β-molybdenum digermanide was studied in DFT (r2SCAN), where its unit cell dimension a equals 3.319 Å, its c equals 8.190 Å, its density equals 8.877 g/cm³, its average nearest-neighbor distance ⟨dNN⟩ equals 2.663 Å, its distance from germanium to the closest atom in its first coordination shell equals 2.648 Å and its longest Ge bond length in the first coordination shell equals 2.771 Å. When it is measured, a = 3.313, c = 8.195 Å (β, X-ray diffraction) and the density is 8.91 g/cm³ (β, MoSi2 type, X-ray).
Within Stillinger-Weber (force field), trigonal Cd2ZnTe3 (P3m1) ((0001) biaxial strain, ε = +1%) is found to have an energy relative to the unstrained structure of 1.747 meV per atom and a mean in-plane stress σ∥ (positive = tensile) of 0.876 GPa.
Within DFT (r2SCAN), orthorhombic Cs3TaSe2Po2 (Fmm2) is found to have a conduction-band effective mass of 0.94 m0.
CaAgIn2 (R3m) was studied in DFT-PBEsol, where its B0 equals 45 GPa.
Within r2SCAN+SOC, HfTa2V3C3 (P3m1) is found to have a density of states within about 0.2 eV of the Fermi energy of 0.513 states/eV per atom.
Within PET-OMat-S (machine-learned potential), TiZr5 (C2/m) is found to have a B0 of 84 GPa.
Within hybrid DFT (HSE06), rhombohedral ordered Ge0.7Si0.3 (R3m) (+2.4% equibiaxial strain in (11-20), other strain components zero) is found to have a calculated bandgap of 0.73 eV.
tetragonal TaIr (P4/mmm) was studied in hybrid DFT (HSE06), where its density of states within about 0.2 eV of the Fermi energy equals 0.612 states/eV per atom and its mean magnitude of the group velocity on the Fermi surface equals 7.445 10⁵ m/s.
Within DFT-PBEsol, SrPdCl4 (I4/mcm) is found to have a c33 of 67.86 GPa, a c44 of 12.59 GPa, a highest Γ-point phonon frequency of the simulation cell of 318.3 cm⁻¹, an isotropic Poisson ratio (VRH) of 0.343, a polycrystalline longitudinal sound velocity of 3.938 km s⁻¹ and a polycrystalline shear wave velocity of 1.923 km s⁻¹.
Within DFT-PBEsol, tetragonal Sc4Co (I4/m) ((100) biaxial strain, ε = +0.5%) is found to have a density of states within about 0.2 eV of the Fermi energy of 1.212 states/eV per atom, an energy relative to the unstrained structure of 0.237 meV per atom and a mean in-plane stress σ∥ (positive = tensile) of 0.393 GPa.
LiAlI4 (I-4) (-1.5% biaxial strain in the (100) plane) was studied in DFT-PBEsol (remark: without LO-TO splitting), where its highest phonon wavenumber at q = 0 (without LO–TO splitting) equals 337 cm⁻¹.
tetragonal AgZn2AlS4 (I-42m) was studied in DFT-PBEsol, where its direction-averaged optical dielectric constant equals 6.189, its direction-averaged n(0) equals 2.488 and its ne − no equals -0.022.